We ran r2SCAN on HSE06 geometries on a S substitutional on O neighboring interstitial Cu in baddeleyite-type hafnium(IV) oxide (charge 0, spin 1/2, on the O site with 3 Hf at a mean 2.08 Å, about C1 symmetry, nucleus: Cu with 2 O at 1.98 to 2.31 Å, 1 S at 2.20 Å and 4 Hf at 2.65 to 2.84 Å, part of the defect and with the most spin) (remark: not checked against measurements; this charge is never the stable one) and found that its e²Qq/h for ⁶³Cu is -40.8 MHz.
When the band of the Si-O stretch of OH bonded to Si (mixed with the motion of the slab's own bonds; the lower in wavenumber of 2 such; one mode per cell) at the reacting site after the step O-SiMe3* + AlMe2(OiPr) → O-AlMe(OiPr)* + SiMe4 (earlier: SiMe3(NMe2) binds at O-H and loses NMe2 as HNMe2) on α-cristobalite SiO$_2$(101) surface with 4.9 single silanol groups per nm² (in-plane cell area of 1.6 nm²) is calculated with DFT (PBEsol) (remark: such values missed their lab check in r2SCAN+rVV10; the product may have lower forms), the harmonic vibrational frequency is 900 cm^-1.